DFT results

r²SCAN+rVV10 run on Pt3Bi4Te2 in P21 finished: bulk elastic modulus = 99 GPa
r2SCAN run on AgAl5S8 in F-43m finished: theoretical smallest direct gap = 1.96 eV